crystal, space group, system, functional, remark, result, experiment
Li2InAlSeS3, P1, +0.8% biaxial strain in the (001) plane, DFT-HSE06, -, unit-cell edge length a 5.726 Å; lattice parameter b 5.784 Å; unit-cell parameter c 6.704 Å; density 3.092 g/cc; mean nearest-neighbor separation 2.352 Å; shortest Li nearest-neighbour distance 2.436 Å, -
MoNbN, "P4/nmm, no. 129", -, AM05, -, formation energy -0.9 eV atom⁻¹, -
SrTaIr, P4/nmm, -, PET-OMAD-S (machine-learned potential), -, incompressibility 65 GPa, -
GaIn4N5, "R-3m, no. 166", -, CAM-B3LYP, -, volume 12 Å^3/atom, -
CaRbH2F, "P4/mmm, no. 123", -, CAM-B3LYP, without LO-TO splitting, highest phonon wavenumber at q = 0 (without LO–TO splitting) 1137 cm⁻¹, -
BaSrIrNiO6, F-43m, -, DFT-HSE06, -, total magnetic moment per atom 0.5 μB per atom, -
AgYSe2, "C2/m, no. 12", +1% equibiaxial strain in (010), DFT-HSE06, -, computed lowest direct band-gap energy E_dir 2.631 eV, -
Cd2InBiO6, R3, -, PBE0+SOC, without LO-TO splitting, highest phonon wavenumber at q = 0 (without LO–TO splitting) 650 cm⁻¹, -
BaSrCaF6, Imm2, -, r2SCAN+D3(BJ)-ATM, -, max. Γ phonon freq. (computed cell) 352.6 cm⁻¹; mixing enthalpy with respect to Immm Ba2CaF6 and Immm Sr2CaF6 9.686 meV atom⁻¹, -
cubic CdSe, "F-43m, no. 216", +1.5% equibiaxial strain in (111), WC, -, computed band gap 0.5 eV, "unstrained CdSe (sphalerite, F-43m): band gap = 1.7 eV (300 K, direct)"
Ba2TiCuN, P4/mmm, -, DFT-HSE06, -, "near-Fermi-level density of states (DOS, window half-width ≈ 0.2 eV) 0.270 states/eV per atom", -
PtBaF, "R-3m, no. 166", -, DFT-PBEsol, -, Debye temperature derived from elastic moduli 216.9 K, -
Zn3CaSe4, "Pm, no. 6", -, DFT-r2SCAN, -, formation energy -1.1 eV atom⁻¹, -
Zn3BeTe4, "R3m, no. 160", -, MACE-MPA-0+D3(BJ) (machine-learned potential), -, volume 27 Å^3/atom, -
Ni5AsTe2, "I4/mmm, no. 139", -, rVV10, -, incompressibility 45 GPa, -
Al2MgO4 spinel, -, -0.8% equibiaxial strain in (111), rigid-ion Morse (force field), -, E(ε) − E(0) 1.561 meV atom⁻¹; ⟨σ_∥⟩ (tension positive) -3.371 GPa, -
ilmenite-type TiMgO3, -, +3% equibiaxial strain in (11-20), DFT-r2SCAN, -, unit-cell parameter c 14.29 Å; density 3.752 g/cc; mean nearest-neighbor separation 1.904 Å; shortest O nearest-neighbour distance 1.853 Å; first-shell O bond distance (max.) 2.228 Å; out-of-plane strain ε_⊥ for the (11-20) orientation -2.021 %, "unstrained TiMgO3 (R-3): density = 3.85 g/cm³; unstrained TiMgO3 (geikielite, ilmenite type, R-3): a = 5.054, c = 13.898 Å (299 K, X-ray diffraction)"
ZrGe2C3, "Imm2, no. 44", -, TASK, -, electron effective mass 0.34 m₀, -
HfCaN2, "R-3m, no. 166", -, DFT-PBEsol, -, volume 13 Å^3/atom, -
ZnNiHf4, "Cmmm, no. 65", -, AM05, -, "near-Fermi-level density of states (DOS, window half-width ≈ 0.2 eV) 0.564 states/eV per atom", -
HfSi, "Cmcm, no. 63", -, DFT-PBEsol, -, formation energy -0.9 eV atom⁻¹, "HfSi (Pnma): formation enthalpy = -142 kJ/mol, or -0.737 eV/atom (298 K)"
LaGa2, P6/mmm, -, DFT-PBEsol, -, (ρλ)_ab 15.52 10⁻¹⁶ Ω m²; ρλ along the c-axis 20.44 10⁻¹⁶ Ω m², -
NiAs-type ScTe, -, -2% [1-100] uniaxial strain, DFT-PBEsol, without LO-TO splitting, highest phonon wavenumber at q = 0 (without LO–TO splitting) 233 cm⁻¹, -
Cd5S3SeTe, Imm2, -, Stillinger-Weber (force field), without LO-TO splitting, highest phonon wavenumber at q = 0 (without LO–TO splitting) 374 cm⁻¹, -